| Formula | Case | Theory | Remark | 0 K thermochemical limit for the reaction [eV] |
|---|---|---|---|---|
| gas-phase dissociative ionization e⁻ + PH2Et → PH2 + C2H5⁺ + 2 e⁻ | - | ωB97M-V//ωB97X-D3(BJ) | not checked against measurements | 10.96 |
| the gas-phase dissociative electron attachment e⁻ + BF3(OH2) → BF2(OH2) + F⁻ | - | B2GP-PLYP-D3(BJ)//ωB97X-D3(BJ) | not checked against measurements | 3.98 |
| the gas-phase dissociative electron attachment e⁻ + PdCl → Pd⁻ + Cl | - | r²SCAN-D4//ωB97X-D3(BJ) | not checked against measurements | 2.45 |
| the gas-phase ion-pair formation e⁻ + CF2ClI → CF2I⁺ + Cl⁻ + e⁻ | - | PBE0-D3(BJ)//ωB97X-D3(BJ) | not checked against measurements | 7.92 |
| gas-phase electron-impact dissociative ionization e + Zn(NH2)2 → Zn(NH2)⁺ + NH2 + 2e | - | r²SCAN-D4//ωB97X-D3(BJ) | not checked against measurements | 11.59 |
| gas-phase dissociative electron attachment e⁻ + SiH2(NCMe) → SiH2⁻ + MeCN | NCMe: acetonitrile | B2GP-PLYP-D3(BJ)//ωB97X-D3(BJ) | not checked against measurements | -0.12 |
| reaction Sc(SH)(g) + e⁻ → Sc⁺(g) + SH⁻(g) + e⁻ | - | r²SCAN-D4//ωB97X-D3(BJ) | not checked against measurements; a ground state's spin is unsure; an electronic state is unsure | 7.52 |
| the gas-phase dissociative ionization e⁻ + Hdmae → NMe2⁺ + CH2CH2OH + 2 e⁻ | parent molecule: 2-dimethylaminoethanol | B2GP-PLYP-D3(BJ)//ωB97X-D3(BJ) | this method's mean absolute error is over its lab check's limit; a ground state's spin is unsure; the ion is taken intact, though it has a lower isomer | 12.13 |
| gas-phase dissociative electron attachment e⁻ + MeCpH → C5H5⁻ (SMILES [C]1=CC=CC1) + CH3 | parent molecule: 1-methylcyclopentadiene | ωB97M-V//ωB97X-D3(BJ) | not checked against measurements | 3.37 |
| WF4⁺ + F + 2e⁻ channel in electron ionization of gaseous WF5 | - | PBE0-D3(BJ)//ωB97X-D3(BJ) | not checked against measurements | 13.50 |
| the gas-phase dissociative electron attachment e⁻ + HN3 → NNN⁻ + H | parent molecule: hydrazoic acid | CCSD(T)//ωB97X-D3(BJ) | not checked against measurements | 1.16 |
| F⁻ + Pb channel in DEA to gaseous PbF | - | ωB97M-V//ωB97X-D3(BJ) | not checked against measurements; an atom's spin-orbit lowering may be too small | 0.80 |
| OH⁻ formation from Sn(OH)2 by gas-phase DEA with loss of neutral Sn(OH) | - | r²SCAN-D4//ωB97X-D3(BJ) | not checked against measurements | 2.43 |
| gas-phase dissociative electron attachment e⁻ + AlH3(NMe3) → AlH2(NMe3)⁻ + H | - | ωB97M-V//ωB97X-D3(BJ) | not checked against measurements | 3.51 |
| gas-phase dissociative electron attachment e⁻ + BMe2(NSi2H6) → BMe2⁻ + NSi2H6 | - | r²SCAN-D4//ωB97X-D3(BJ) | not checked against measurements | 5.52 |
| dissociative electron attachment to gas-phase Ta(SH) giving Ta⁻ + SH | - | r²SCAN-D4//ωB97X-D3(BJ) | not checked against measurements; a ground state's spin is unsure; an atom's spin-orbit lowering may be too small | 3.39 |